Calculated properties

According to r²SCAN+rVV10, Im-3m K(111) on P63/mmc V2AlC(0001) has a work of separation (WoS) of 1.10 J/m2, a minimum interfacial distance of 3.01 angstrom and a Φ(K) − Φ(V2AlC) of -2.62 eV.
When Cu on Ge is measured, the Schottky barrier for electrons is 0.52 eV (300 K). According to r²SCAN+rVV10 with HSE06 band edges, a film of cubic Cu (111) on cubic Ge (111), fit 2 (remark: this method failed a lab check: a barrier's change between two metals on one substrate) has an electron injection barrier of 0.740 eV and a hole injection barrier of -0.0694 eV.
At the r²SCAN+rVV10 with HSE06 band edges level, cubic GaN (111)B with a trigonal CaMg2N2 (0001) overlayer, fit 3 shows a valence-band offset (CaMg2N2 minus GaN) of -1.20 eV and a conduction-band offset (CaMg2N2 minus GaN) of -0.896 eV.
At the r²SCAN+rVV10 level, tetragonal AuI (001) covered by tetragonal MgTa2O6 (100) shows a work of separation (WoS) of 0.183 J/m2, a minimum interfacial distance of 3.11 angstrom and a potential step due to the interface dipole of 0.0566 eV.
At the r²SCAN+rVV10 with HSE06 band edges level, Fm-3m Pt(100) on Fm-3m MgS(100) (remark: this method failed a lab check: a barrier's change between two metals on one substrate) shows an electron injection barrier of 1.41 eV and a hole injection barrier of 2.43 eV.
According to r²SCAN+rVV10, tetragonal Ca4P2O (001) covered by cubic SrSe (100), fit 2 has a work of separation (WoS) of 0.456 J/m2, a minimum interfacial distance of 2.94 angstrom and a potential step due to the interface dipole of -0.0778 eV.
According to r²SCAN+rVV10 with HSE06 band edges, cubic Dy2O3 (110) with a cubic Si (110) overlayer (remark: 4f levels left out) has a valence-band offset (Si minus Dy2O3) of 3.28 eV and a conduction-band offset (Si minus Dy2O3) of -1.10 eV.
According to DFT (PBEsol), Hf3Nb2Al3N (hafnium niobium aluminum nitride) (P6_3/mcm, #193) has a shear modulus G of 86 GPa and a Young's modulus of 216 GPa.
According to r²SCAN+rVV10, Pm-3m TiRu(110) on P63mc AlN(11-20) has a minimum interfacial distance of 1.98 angstrom and a potential step due to the interface dipole of 0.788 eV.
According to r²SCAN+rVV10 with HSE06 band edges, a film of cubic HoTl (100) on cubic KF (100) (remark: this method failed a lab check: a barrier's change between two metals on one substrate; 4f levels left out) has an electron injection barrier of 0.299 eV and a hole injection barrier of 8.10 eV.
According to r²SCAN+rVV10, Cr (110)/HfO2 (101) (tetragonal zirconia type) has an interfacial spacing d of 1.20 angstrom.
At the r²SCAN+rVV10 with HSE06 band edges level, tetragonal Cu2HgGeS4 (001) with a TiO2 (112) (I4_1/amd) overlayer shows a valence-band offset (TiO2 minus Cu2HgGeS4) of -2.93 eV and a conduction-band offset (TiO2 minus Cu2HgGeS4) of -0.420 eV.
According to HSE06 + SOC, an In0.8125Ga0.1875As/AlAs0.125Sb0.875 heterostructure, (001) orientation, at the in-plane lattice constant of InP has a conduction-band offset (AlAs0.125Sb0.875 minus In0.8125Ga0.1875As) of 1.02 eV, a valence-band offset (In0.8125Ga0.1875As minus AlAs0.125Sb0.875) of -0.267 eV, a calculated energy gap of In0.8125Ga0.1875As of 0.421 eV and a calculated energy gap of AlAs0.125Sb0.875 of 1.18 eV.
At the r2SCAN meta-GGA level, V5CuB6 (vanadium copper boride) (Amm2, #38) shows a shear modulus G of 211 GPa and a Young's modulus of 501 GPa.
At the r²SCAN+rVV10 level, trigonal BaMg2As2 (0001) covered by rhombohedral Ti5Al2C3 (0001) (remark: this method failed a lab check: work of separation) shows a work of separation (WoS) of 2.01 J/m2.
According to r²SCAN+rVV10, the single-layer MoSSe (Se side down)/Au (111) interface has an unrelaxed W_sep of 0.620 J/m2, a height of the monolayer above the substrate surface of 2.98 angstrom, a WF of the contact of 5.34 eV and a vacuum level (VL) shift due to the added sheet of -0.0362 eV.